GeGa2Sb2Te7 [P3m1], neutral Te vacancy (site 1 of 7), 36-atom cell; r2SCAN+rVV10; mean radial displacement of the defect's first coordination shell (positive outward) 0.023 Å; maximum host-atom displacement Δr_max 0.242 Å
MgGaN [P4/nmm]; PBEsol; minimum optical phonon frequency ω_min at the Γ point (imaginary modes negative) 131.6 1/cm